## monoclinic ZrMo2O8 (space group C2/c), -2.4% uniaxial strain parallel to [010]
DFT (r2SCAN) results
lowest Γ-point phonon frequency excluding acoustic modes (imaginary reported as negative): 62.88 cm-1
average ε_∞: 4.629
directionally averaged long-wavelength refractive index: 2.152

## V2Ni (space group Fmmm)
optB86b-vdW results
lowest Γ-point phonon frequency excluding acoustic modes (imaginary reported as negative): 136.6 cm-1